With ωB97M-V/SMD//B3LYP-D4, we obtain for the aqueous oxidation of the Si-Ge bond of Si(OH)F2-GeH3 (a cluster model of SiGe) by peracetic acid (3 further explicit waters, etchant at 1 mol/L, multistep oxidation) (remark: this method missed its lab check) a ΔG of the reactant complex vs. separated reactants (25 °C) of 21.5 kJ mol⁻¹, a ΔG at 25 °C from the separated reactants to the first transition state (Si–O bond formation with hydrogen transfer) of 48.8 kJ mol⁻¹, a Gibbs free energy change for forming the intermediate adduct from the separated reactants at 25 °C of 31.4 kJ mol⁻¹, a G_rel of TS2 (Ge–O formation, Si–Ge and O–O scission, 25 °C, zero at isolated reactants) of 63.0 kJ mol⁻¹ and a relative Gibbs energy of the post-reaction complex (25 °C, separated reactants as zero) of -460.8 kJ mol⁻¹. With r2SCAN-D4/SMD//B3LYP-D4, we obtain for the breaking of the Si–N bond by two molecules of aqueous HF in a Si(NHSiH3)(NH2)2-NH2 cluster representing silicon nitride (associative reaction path, 1 M etchant as a preformed complex, 3 added explicit waters) (remark: this method missed its lab check) a ΔG of the reactant complex vs. separated reactants (25 °C) of -19.6 kJ mol⁻¹, a G(TS1) − G(separated reactants) for Si–F formation at 25 °C of -0.3 kJ mol⁻¹, a ΔG for forming the first intermediate, an adduct, from the separate reactants at 25 °C of -60.1 kJ mol⁻¹, a Gibbs free energy of the second intermediate (adduct) relative to the separated reactants at 25 °C of -60.4 kJ mol⁻¹, a Gibbs free energy change from the isolated reactants to the second transition state (involving 2 H transfers) at 25 °C of -59.4 kJ mol⁻¹ and a G_rel of the 3rd intermediate (adduct, T = 25 °C, zero at isolated reactants) of -83.5 kJ mol⁻¹. Calculations on water attack on cluster-modeled SiO2 (Si(OSiH3)F2-OSiH3) with Si-O bond rupture in aqueous solution (2 additional explicit water molecules, pure water, associative mechanism) with DLPNO-CCSD(T)/CBS//B3LYP-D4 plus ωB97M-V/SMD solvation (remark: this method missed its lab check) yield a ΔG of the reactant complex vs. separated reactants (25 °C) of 32.5 kJ mol⁻¹, a G(TS1) − G(separated reactants) for Si–O formation at 25 °C of 50.5 kJ mol⁻¹, a ΔG for forming the first intermediate, an adduct, from the separate reactants at 25 °C of 34.0 kJ mol⁻¹, a free energy of the hydrogen-transfer transition state TS2 with respect to the isolated reactants at 25 °C of 71.7 kJ mol⁻¹, a Gibbs free energy of the second intermediate (adduct) relative to the separated reactants at 25 °C of 54.4 kJ mol⁻¹ and a G_rel of the 3rd intermediate (adduct, T = 25 °C, zero at isolated reactants) of 57.1 kJ mol⁻¹. Calculations on the cleavage of the silicon–bromine bond by aqueous F⁻ on a halogen-etched silicon surface modeled as a Si(SiH3)3–Br cluster (microsolvated by 2 extra waters, 1 mol/L etchant, associative route) with r2SCAN-D4/SMD//B3LYP-D4 (remark: this method missed its lab check) yield a ΔG of the reactant complex vs. separated reactants (25 °C) of 27.5 kJ mol⁻¹, a Gibbs free energy change for forming the intermediate adduct from the separated reactants at 25 °C of -42.6 kJ mol⁻¹ and a relative Gibbs energy of the post-reaction complex (25 °C, separated reactants as zero) of -50.8 kJ mol⁻¹. With ωB97M-V/SMD//B3LYP-D4, we obtain for water attack on a Si(OH)3-CH2SiH3 cluster representing SiC or SiCO with Si–C bond rupture in aqueous medium (6 additional explicit water molecules, pure water, associative mechanism) (remark: this method missed its lab check) a ΔG of the reactant complex vs. separated reactants (25 °C) of 9.0 kJ mol⁻¹, a Gibbs free energy change for forming the intermediate adduct from the separated reactants at 25 °C of 63.9 kJ mol⁻¹, a relative Gibbs energy of TS2 at 25 °C (Si-C cleavage and 2 H transfers, separated reactants = 0) of 176.7 kJ mol⁻¹ and a relative Gibbs energy of the post-reaction complex (25 °C, separated reactants as zero) of -72.5 kJ mol⁻¹. Calculations on the aqueous cleavage of the Si-N bond of Si(SiH3)3-NHSiH3 (a cluster model of silicon-rich nitride) by water (3 additional explicit water molecules, pure water, associative mechanism) with ωB97M-V/C-PCM//B3LYP-D4 (remark: this method missed its lab check) yield a ΔG of the reactant complex vs. separated reactants (25 °C) of 29.3 kJ mol⁻¹, a Gibbs free energy change for forming the intermediate adduct from the separated reactants at 25 °C of 112.0 kJ mol⁻¹ and a relative Gibbs energy of the post-reaction complex (25 °C, separated reactants as zero) of 3.9 kJ mol⁻¹. Calculations on the aqueous cleavage of the Si-O bond of Si(OH)2F-OSi(OH)3 (a cluster model of SiO2) by HF (no further explicit waters, etchant at 1 mol/L, associative path) with ωB97M-V/C-PCM//B3LYP-D4 (remark: this method missed its lab check) yield a ΔG of the reactant complex vs. separated reactants (25 °C) of 3.9 kJ mol⁻¹, a ΔG at 25 °C from the separated reactants to the first transition state (Si–F bond formation with hydrogen transfer) of 99.2 kJ mol⁻¹, a Gibbs free energy change for forming the intermediate adduct from the separated reactants at 25 °C of 2.0 kJ mol⁻¹, a ΔG(TS2, Si–O cleavage + H transfer) vs. separated reactants at 25 °C of 96.3 kJ mol⁻¹ and a relative Gibbs energy of the post-reaction complex (25 °C, separated reactants as zero) of -6.1 kJ mol⁻¹. Calculations on Si–Ge bond oxidation in Si(GeH3)2(OH)-GeH3 (SiGe cluster model) by aqueous H2SO5 (multi-step oxidation pathway, 3 extra explicit waters, 1 mol L⁻¹ pre-associated etchant) with PBE0-D3(BJ)/SMD//B3LYP-D4 (remark: this method missed its lab check) yield a ΔG of the reactant complex vs. separated reactants (25 °C) of 12.3 kJ mol⁻¹, a Gibbs free energy change for forming the intermediate adduct from the separated reactants at 25 °C of 81.1 kJ mol⁻¹, a TS2 Gibbs energy relative to the reactant asymptote, Ge-O forming, Si-Ge breaking, O-O breaking, 2 H transfers, 25 °C of 71.3 kJ mol⁻¹ and a relative Gibbs energy of the post-reaction complex (25 °C, separated reactants as zero) of -425.7 kJ mol⁻¹. With r2SCAN-D4/SMD//B3LYP-D4, we obtain for the cleavage of the Si–N bond of the silicon nitride cluster model SiF3-NHSi(NH2)3 by HF in aqueous solution (microsolvated by 3 extra waters, 1 mol/L etchant, associative route) (remark: this method missed its lab check) a ΔG of the reactant complex vs. separated reactants (25 °C) of -2.4 kJ mol⁻¹, a G(TS1) − G(separated reactants) for Si–F formation at 25 °C of 6.0 kJ mol⁻¹, a ΔG for forming the first intermediate, an adduct, from the separate reactants at 25 °C of -54.2 kJ mol⁻¹, a Gibbs energy at 25 °C of the second transition state, where the silicon–oxygen bond forms, referenced to infinitely separated reactants of -23.1 kJ mol⁻¹, a Gibbs free energy of the second intermediate (adduct) relative to the separated reactants at 25 °C of -32.2 kJ mol⁻¹ and a free energy of the third transition state (2 hydrogen transfers) relative to the isolated reactants at 25 °C of -19.4 kJ mol⁻¹. Calculations on HO2⁻-induced Si–N scission in Si(CH3)2(NH2)-NHSiH3 (a cluster mimicking SiCN) in aqueous medium via a pathway that preserves the reagent's O–O bond (microsolvated by 3 extra waters, 1 mol/L etchant, associative route) with ωB97M-V/C-PCM//B3LYP-D4 (remark: this method missed its lab check) yield a ΔG of the reactant complex vs. separated reactants (25 °C) of 19.9 kJ mol⁻¹, a G(TS1) − G(separated reactants) for Si–O formation at 25 °C of 71.0 kJ mol⁻¹, a Gibbs free energy change for forming the intermediate adduct from the separated reactants at 25 °C of 55.0 kJ mol⁻¹, a ΔG(TS2, Si–N cleavage + H transfer) vs. separated reactants at 25 °C of 85.9 kJ mol⁻¹ and a relative Gibbs energy of the post-reaction complex (25 °C, separated reactants as zero) of 0.5 kJ mol⁻¹. Calculations on the aqueous oxidation of the Si-Si bond of SiHF-Si on an edge of a ten-atom cage cut from silicon and capped with H, as on a (100) face (a cluster model of silicon) by H2O2 with HF (3 further explicit waters, etchant at 1 mol/L, its parts already together, multistep oxidation) with ωB97M-V/C-PCM//B3LYP-D4 (remark: this method missed its lab check) yield a ΔG of the reactant complex vs. separated reactants (25 °C) of 26.5 kJ mol⁻¹, a ΔG at 25 °C from the separated reactants to the first transition state (Si–O bond formation with hydrogen transfer) of 53.3 kJ mol⁻¹, a Gibbs free energy change for forming the intermediate adduct from the separated reactants at 25 °C of 57.3 kJ mol⁻¹, a TS2 free energy relative to the sum of the isolated reactants (Si-O forms as Si-Si and O-O break with H transfer, T = 25 °C) of 82.7 kJ mol⁻¹ and a relative Gibbs energy of the post-reaction complex (25 °C, separated reactants as zero) of -474.1 kJ mol⁻¹. Calculations on OH⁻-induced splitting of Ge(OH)3-OGe(OH)3 (GeO2 model cluster) at its Ge–O bond under aqueous conditions (1 additional explicit water molecule(s), etchant 1 mol/L, associative pathway) with r2SCAN-D4/SMD//B3LYP-D4 (remark: this method missed its lab check; with so few waters the separated reactants lie too high, so the etchant seems too reactive) yield a ΔG of the reactant complex vs. separated reactants (25 °C) of -58.7 kJ mol⁻¹, a ΔG at 25 °C from the separated reactants to the first transition state (Ge–O bond formation with hydrogen transfer) of -43.2 kJ mol⁻¹, a Gibbs free energy change for forming the intermediate adduct from the separated reactants at 25 °C of -65.5 kJ mol⁻¹, a free energy of the second transition state (Ge–O bond breaking) relative to the isolated reactants at 25 °C of -31.0 kJ mol⁻¹ and a relative Gibbs energy of the post-reaction complex (25 °C, separated reactants as zero) of -60.1 kJ mol⁻¹. Calculations on HF2⁻-induced Ge-H bond rupture in the GeH2(SiH3)-H cluster of SiGe, with NH4⁺, in water (explicit solvation by 3 extra waters, 1 molar etchant in preassociated form, direct channel, not via an adduct) with ωB97M-V/SMD//B3LYP-D4 (remark: this method missed its lab check) yield a ΔG of the reactant complex vs. separated reactants (25 °C) of 28.2 kJ mol⁻¹, a Gibbs free energy of activation for Ge–F bond formation, Ge–H bond cleavage and H transfer at 25 °C relative to the separated reactants of 131.4 kJ mol⁻¹ and a relative Gibbs energy of the post-reaction complex (25 °C, separated reactants as zero) of 18.7 kJ mol⁻¹. Calculations on the aqueous cleavage of the Si-O bond of Si(CH3)3-OH (a cluster model of a low-k organosilicate) by water (3 further explicit waters, in pure water, direct path with no adduct) with PBE0-D3(BJ)/SMD//B3LYP-D4 (remark: this method missed its lab check) yield a ΔG of the reactant complex vs. separated reactants (25 °C) of 12.8 kJ mol⁻¹, a relative free energy of the TS (Si-O formation, Si-O cleavage and 4 H transfers, separated reactants = 0, 25 °C) of 153.4 kJ mol⁻¹ and a relative Gibbs energy of the post-reaction complex (25 °C, separated reactants as zero) of 11.1 kJ mol⁻¹. With r2SCAN-D4/SMD//B3LYP-D4, we obtain for Ge–N bond cleavage in GeF3-NHGe(OH)3 (a cluster model of an oxidized germanium nitride surface) by HF2⁻ in aqueous solution (microsolvated by 3 extra waters, 1 mol/L etchant, associative route) (remark: this method missed its lab check) a ΔG of the reactant complex vs. separated reactants (25 °C) of 0.9 kJ mol⁻¹, a G(TS1) − G(separated reactants) for Ge–O formation at 25 °C of 4.3 kJ mol⁻¹, a ΔG for forming the first intermediate, an adduct, from the separate reactants at 25 °C of -41.8 kJ mol⁻¹, a Gibbs free energy of the second intermediate (adduct) relative to the separated reactants at 25 °C of -38.8 kJ mol⁻¹, a free energy of the third transition state (2 hydrogen transfers) relative to the isolated reactants at 25 °C of -42.3 kJ mol⁻¹ and a G_rel of the 3rd intermediate (adduct, T = 25 °C, zero at isolated reactants) of -47.2 kJ mol⁻¹. With r2SCAN-D4/SMD//B3LYP-D4, we obtain for H3O⁺-mediated hydrolytic rupture of the Ge–N bond of the oxidized germanium nitride surface model GeF3-NHGe(OH)3 in aqueous acid (microsolvated by 3 extra waters, 1 mol/L etchant, associative route) (remark: this method missed its lab check; probably too high, as the hydronium must stay beside the bond) a ΔG of the reactant complex vs. separated reactants (25 °C) of 27.4 kJ mol⁻¹, a ΔG for forming the first intermediate, an adduct, from the separate reactants at 25 °C of 15.7 kJ mol⁻¹, a free energy of the hydrogen-transfer transition state TS2 with respect to the isolated reactants at 25 °C of 8.4 kJ mol⁻¹, a Gibbs free energy of the second intermediate (adduct) relative to the separated reactants at 25 °C of -14.5 kJ mol⁻¹, a G_rel of the 3rd intermediate (adduct, T = 25 °C, zero at isolated reactants) of -18.2 kJ mol⁻¹ and a relative Gibbs energy of TS4 (Ge-O bond forming, 25 °C, separated reactants = 0) of -10.9 kJ mol⁻¹. Calculations on Si–O bond cleavage in SiH2(GeH3)-OH (a cluster model of SiGe) by H3PO4 in aqueous solution (3 additional explicit water molecules, 1 M etchant, direct pathway without adduct formation) with PBE0-D3(BJ)/SMD//B3LYP-D4 (remark: this method missed its lab check) yield a ΔG of the reactant complex vs. separated reactants (25 °C) of 19.8 kJ mol⁻¹, a relative free energy of the TS (Si-O formation, Si-O cleavage and 3 H transfers, separated reactants = 0, 25 °C) of 63.4 kJ mol⁻¹ and a relative Gibbs energy of the post-reaction complex (25 °C, separated reactants as zero) of 1.9 kJ mol⁻¹. With ωB97M-V/SMD//B3LYP-D4, we obtain for the Si–O bond-breaking reaction between H2O and the organosilicate low-k model compound Si(CH3)(OH)2-OSiH3 in the aqueous phase (etchant at 1 mol/L, no additional explicit waters, associative path) (remark: this method missed its lab check) a ΔG of the reactant complex vs. separated reactants (25 °C) of 8.1 kJ mol⁻¹, a G(TS1) − G(separated reactants) for Si–O formation at 25 °C of 120.7 kJ mol⁻¹, a Gibbs free energy change for forming the intermediate adduct from the separated reactants at 25 °C of 115.0 kJ mol⁻¹, a ΔG(TS2, Si–O cleavage + H transfer) vs. separated reactants at 25 °C of 150.6 kJ mol⁻¹ and a relative Gibbs energy of the post-reaction complex (25 °C, separated reactants as zero) of 28.6 kJ mol⁻¹. With r2SCAN-D4/SMD//B3LYP-D4, we obtain for OH⁻-induced splitting of Ge(OH)F2-SiH3 (SiGe model cluster) at its Ge–Si bond under aqueous conditions (microsolvated by 3 extra waters, 1 mol/L etchant, associative route) (remark: this method missed its lab check) a ΔG of the reactant complex vs. separated reactants (25 °C) of -13.9 kJ mol⁻¹, a ΔG at 25 °C from the separated reactants to the first transition state (Ge–O bond formation with hydrogen transfer) of 3.7 kJ mol⁻¹, a Gibbs free energy change for forming the intermediate adduct from the separated reactants at 25 °C of -56.0 kJ mol⁻¹, a ΔG(TS2, Ge–Si cleavage + H transfer) vs. separated reactants at 25 °C of 89.9 kJ mol⁻¹ and a relative Gibbs energy of the post-reaction complex (25 °C, separated reactants as zero) of -82.9 kJ mol⁻¹. Calculations on the aqueous cleavage of the Si-Cl bond of Si(SiH3)3-Cl (a cluster model of silicon after a halogen's etch) by HF2⁻ (4 further explicit waters, etchant at 1 mol/L, associative path) with r2SCAN-D4/SMD//B3LYP-D4 (remark: this method missed its lab check) yield a ΔG of the reactant complex vs. separated reactants (25 °C) of 20.1 kJ mol⁻¹, a Gibbs free energy change for forming the intermediate adduct from the separated reactants at 25 °C of -8.2 kJ mol⁻¹ and a relative Gibbs energy of the post-reaction complex (25 °C, separated reactants as zero) of -20.1 kJ mol⁻¹. Calculations on OH⁻-induced splitting of Ti(OH)F2-OTi(OH)3 (TiO2 model cluster) at its Ti–O bond under aqueous conditions (reactants plus 3 explicit H2O, etchant conc. 1 M, hydrolysis route) with ωB97M-V/C-PCM//B3LYP-D4 (remark: this method missed its lab check; includes the metal's uptake of water; the metal may hold too few waters; forms with a further bridge, which can be much lower, were left out) yield a ΔG of the reactant complex vs. separated reactants (25 °C) of -95.3 kJ mol⁻¹, a ΔGTS relative to the free reactants for Ti–O bond scission at 25 °C of -47.9 kJ mol⁻¹ and a relative Gibbs energy of the post-reaction complex (25 °C, separated reactants as zero) of -66.3 kJ mol⁻¹. With ωB97M-V/C-PCM//B3LYP-D4, we obtain for the aqueous cleavage of the Si-C bond of SiF3-C≡CH (a cluster model of a low-k film, as made or after a plasma) by water (3 further explicit waters, in pure water, associative path) (remark: this method missed its lab check) a ΔG of the reactant complex vs. separated reactants (25 °C) of 31.1 kJ mol⁻¹, a ΔG for forming the first intermediate, an adduct, from the separate reactants at 25 °C of 12.5 kJ mol⁻¹, a Gibbs free energy of the second intermediate (adduct) relative to the separated reactants at 25 °C of 15.1 kJ mol⁻¹, a Gibbs energy of the third transition state relative to the separated reactants (Si-C breaks and 2 H transfers, 25 °C) of 88.1 kJ/mol and a relative Gibbs energy of the post-reaction complex (25 °C, separated reactants as zero) of -40.1 kJ mol⁻¹. Calculations on the wet-etch step in which the Ge-O bond of the SiGe oxide model Ge(OH)3-OSiH3 is acid-hydrolyzed with aqueous H3O⁺ (microsolvated by 4 extra waters, 1 mol/L etchant, associative route) with ωB97M-V/C-PCM//B3LYP-D4 (remark: this method missed its lab check; probably too high, as the hydronium must stay beside the bond) yield a ΔG of the reactant complex vs. separated reactants (25 °C) of 29.2 kJ mol⁻¹, a G(TS1) − G(separated reactants) for Ge–O formation at 25 °C of 43.5 kJ mol⁻¹, a ΔG for forming the first intermediate, an adduct, from the separate reactants at 25 °C of 48.1 kJ mol⁻¹, a free energy of the hydrogen-transfer transition state TS2 with respect to the isolated reactants at 25 °C of 53.1 kJ mol⁻¹, a Gibbs free energy of the second intermediate (adduct) relative to the separated reactants at 25 °C of 49.6 kJ mol⁻¹ and a G_rel of the 3rd intermediate (adduct, T = 25 °C, zero at isolated reactants) of 57.6 kJ mol⁻¹. With LC-ωPBE-D3(BJ)/SMD//B3LYP-D4, we obtain for the aqueous cleavage of the Si-N bond of SiCl(OH)2-NHSiH3 (a cluster model of nitride with leftover Cl) by water (helped by NH3) (3 further explicit waters, etchant at 1 mol/L, associative path) (remark: this method missed its lab check) a ΔG of the reactant complex vs. separated reactants (25 °C) of 13.0 kJ mol⁻¹, a Gibbs energy change at 25 °C on going from the separated reactants to transition state 1 (Si-O formation accompanied by 2 H transfers) of 42.7 kJ mol⁻¹, a ΔG for forming the first intermediate, an adduct, from the separate reactants at 25 °C of 5.0 kJ mol⁻¹, a free energy of the hydrogen-transfer transition state TS2 with respect to the isolated reactants at 25 °C of 60.5 kJ mol⁻¹, a Gibbs free energy of the second intermediate (adduct) relative to the separated reactants at 25 °C of -5.4 kJ mol⁻¹ and a ΔG(isolated reactants → TS3) at 25 °C with Si-N bond breaking and H transfer in TS3 of 17.4 kJ mol⁻¹.